BaCuZn3 (I4mm) was studied in r2SCAN, where its density equals 6.277 g/cm³, its mean distance to the nearest neighbour equals 2.720 Å, its lattice constant a equals 4.379 Å and its mean distance from the Cu site to its 5 nearest neighbours equals 2.586 Å.

Within PBEsol, gold boride (Au3B2) (R-3c, No. 167) is found to have a density of 15.28 g/cm³, a mean distance to the nearest neighbour of 2.044 Å, a lattice constant a of 5.736 Å, a lattice constant c of 14.02 Å and a mean distance from the Au site to its 4 nearest neighbours of 2.385 Å.

B3CFe4Y4 (I4mm, No. 107) was studied in r2SCAN, where its density equals 5.526 g/cm³, its mean distance to the nearest neighbour equals 2.279 Å, its lattice constant a equals 4.821 Å, its lattice constant c equals 16.12 Å, its mean distance from B to its 4 nearest neighbours equals 2.080 Å and its mean distance from C to its 4 nearest neighbours equals 2.041 Å.

BaGaSiSrZn2 (P3m1, No. 156) was studied in r2SCAN, where its density equals 4.785 g/cm³, its mean distance to the nearest neighbour equals 2.807 Å, its lattice constant a equals 4.332 Å, its lattice constant c equals 9.686 Å and its mean distance from the Ga site to its 3 nearest neighbours equals 2.501 Å.